Calculated properties

Task: estimate the DFT (PBE) result for MnCu₅ [P2/m].
Answer: shortest distance from Cu to its first shell of neighbours 2.558 Å and longest distance from Cu to its first shell of neighbours 2.618 Å

Q: What does PBE+D3(BJ) give for CuGaBr4 [C2/m]?
A: The shortest distance from Cu to its first shell of neighbours is 2.632 Å and the longest distance from Cu to its first shell of neighbours is 2.649 Å.

Task: estimate the r2SCAN meta-GGA result for monoclinic Cu₂SnS₃.
Answer: shortest distance from Cu to its first shell of neighbours 2.287 Å and longest distance from Cu to its first shell of neighbours 2.328 Å

Q: What does DFT (PBEsol) give for Cu2CdSnO4 [C2/m] (+2% biaxial strain in the (001) plane) (remark: doubtful)?
A: The shortest distance from Cu to its first shell of neighbours is 1.860 Å and the longest distance from Cu to its first shell of neighbours is 1.873 Å.